Compound	Symmetry	System	Functional	Remark	Result
C	Fd-3m	Ag on C's site	HSE06 hybrid DFT	-	q<sub>max</sub> (stable charge states) 2 e; lowest stable charge state q -2 e
Ge on Mo's site in free-standing monolayer 2H-MoTe2	-	-	dielectric-dependent range-separated hybrid r²SCAN	a charge is only barely stable	upper end of the range of stable charges 1 e; minimum stable defect charge q<sub>min</sub> -2 e